First-principles data

* Ru in P63/mmc, ordered alloy with Ag on 1 of 16 Ru sites, neutral Ru15Ag cell of symmetry P-6m2, in tension along [0001], other stresses relaxed: r2SCAN (remark: run without spin, though a magnetic state lies lower at the highest stress) volume strain ε$_{V}$ in tension at ε = 12.5% 7.3 %, volume strain ε$_{V}$ in tension at ε = 15% 8.7 %, volume strain ε$_{V}$ in tension at ε = 17.5% 10.2 %, volume strain ε$_{V}$ in tension at ε = 20% 11.6 %
* zinc-blende SiGe, Ni substituting for Si, ordered alloy, ground-state structure in each charge state: HSE06 (remark: not checked against measurements) relaxation volume of the defect with charge +1, electron chemical potential at the VBM -4.2 Å^3, relaxation volume ΔV$_{rel}$ of the +1 charge state, Fermi energy at the conduction band edge -7.0 Å^3, (dE_f/dε_∥)_min over orientations, (001) biaxial strain, tension positive, q = +1, E$_{F}$ = E$_{VBM}$ -11 meV/%, upper bound over defect orientations of the formation energy change per unit tensile biaxial strain in the (001) plane, charge +1, Fermi level at VBM 108 meV/%, strain derivative of the defect formation energy for uniaxial stress along [110] (tensile strain positive), charge state +1, E$_{F}$ at the VBM, minimum over defect orientations -5 meV/%, max ∂E$_{form}$/∂ε for [110] uniaxial stress, tension positive, maximum taken over orientations, charge state q = +1, ε$_{F}$ = VBM 52 meV/%
* hydroxyl-terminated wurtzite ZnO(0001) with bridging OH at a surface density of 5.6 nm⁻², surface Zn atom (bonded to H and 3 O; 1.0 Å below the adsorbate-free surface's top heavy atom) beside reacted SiHMe3 (split into C3H9Si (on O) and H (on Zn)), surface coverage 0.92 nm⁻²: HSE06 ΔSCF on r²SCAN+rVV10 geometries (remark: its lab check passed, but had no case like this; the slab has an unscreened polarization field; the slab's own field lowers the top's lines by roughly 0.2 eV against the substrate's; its calibration, in a metal, may not carry over; other products may be lower) Zn 2p3/2 core ionization energy (relative to the vacuum level of the surface with no adsorbate, calibrated using one experimental peak) 1023.93 eV
* a-InZnO (In:Zn = 1:2), Zn atom (bonded to 5 O; to 4 O without the defect; 3.99 Å from the defect) at an O vacancy with one H 2.9 Å away (charge -1; as H on metal; the missing O was bonded to 1 In and 3 Zn; the metals nearest to the vacant site are Zn at 1.5 Å, Zn at 1.6 Å, Zn at 1.9 Å, In at 2.7 Å and In at 2.9 Å): HSE06 on r²SCAN geometries (remark: such values missed their lab check; a learned potential made the glass; metals trap two of the electrons, and in HSE06 such forms are almost never as stable as charge +1) C_Q(⁶⁷Zn) -21.9 MHz
* AlN, complex of Mg substituting for Al and a missing N atom, charge -1, spin 1/2, about Cs symmetry, nucleus: Al with 3 N at 1.90 Å, with the most spin: r²SCAN on HSE06 geometries Voronoi spin population of the atom 0.285 electrons
* amorphous In-Ga-Zn-O (In:Ga:Zn = 2:1:3), Ga atom (with a share of the trapped electrons; neighbours O at 1.86, 1.88 and 1.94 Å; nearest metal Zn at 2.53 Å; 1.56 Å from the defect) at an O vacancy (charge 0; the missing O was bonded to 1 Ga and 3 Zn; nearest metals Ga at 1.6 Å, Zn at 1.7 Å, Zn at 1.9 Å, Zn at 2.4 Å and Zn at 3.4 Å): LAK on r²SCAN geometries (remark: such values missed their lab check; a learned potential made the glass) ⁷¹Ga quadrupolar coupling constant C_Q 15.7 MHz, EFG tensor asymmetry 0.04
* bare rutile SnO2(110), ordered monolayer of the amine C4H11N (R-NH2 → RNH2*, R = butyl), 3.11 molecules per nm², 2 per cell: optB88-vdW on rev-vdW-DF2 geometries (remark: this kind of calculation missed its lab check; sensitive to the slab's thickness; such changes were mostly too negative) coating-induced work function change Δφ from the vacuum level shift under flat-band conditions -2.41 eV
* rhombohedral BaTiO$_{3}$, Br substituting for O: HSE06 (remark: a further charge may be stable; this method missed its lab check) highest stable charge state 1 e, minimum stable charge state 0.00 e
* N at the O site near the SiO$_{2}$-on-GaN polar-face interfaces, 5.8 Å deep in a-SiO$_{2}$ on Ga-face GaN (0001), interface 1, 2 Si neighbours: HSE06 (remark: one site in one model) total spin moment in charge state +1 2 μB, length of the shortest bond formed by the N atom, with Si, charge state +1 1.839 Å, IAO atomic charge of N for the defect in charge state +1 -0.32 e, largest Hirshfeld atomic magnetic moment, on N, in charge state +1 1.58 μB
* clean Pd(111) surface, surface Pd atom (bonded to 9 Pd, and to Al of the adsorbate; level with the adsorbate-free surface's top heavy atom; one of 3 alike) beside reacted AlEt3 (split into C2H5Al (on Pd) and 2 × C2H5 (on Pd)), surface coverage 0.95 nm⁻²: r²SCAN on r²SCAN+rVV10 geometries (remark: other products may be lower) Q$_{Bader}$ of Pd (ground state) -0.40 e, Pd Bader charge (core-hole state, incl. hole charge) -0.13 e, initial-state Pd 3d5/2 CLS range over like atoms (max − min) 0.07 eV
* polar orthorhombic HfO$_{2}$ (space group 29) with a cation-site Ti fraction of 6.25%, film orientation (111), biaxial strain -2%, one Hf$_{30}$Ti$_{2}$O$_{64}$ SQS, switching path: uniform, via Pbcm, oxygen through the cation planes: LDA (remark: not checked against measurements) transition-state energy for polarization switching, relative to the initial polar state 129.2 meV per formula unit, energy of the polarization-reversed state with respect to the starting state, for a fixed dopant arrangement -2.9 meV per formula unit, ferroelectric polarization P$_{s}$ along c, half of the total reversal 2P_s 65.6 μC cm⁻²
* (100)-oriented TiN with 22.4 × 10¹⁴ oxygen atoms/cm² added to its bare surface, recoil ejection of O from the surface, outermost O atom with 2 O-Ti bonds to the surface, 9.905 eV recoil along the outward surface normal, 0.71 nm² cell, 0 K, single trajectory: r²SCAN molecular dynamics potential energy gain after 5.1 fs 2.01 eV, potential energy gain after 11.27 fs 5.21 eV, potential energy gain after 18.16 fs 6.86 eV, potential energy gain after 28.89 fs 7.91 eV, potential energy gain after 42.97 fs 8.68 eV, potential energy gain after 59.72 fs 8.93 eV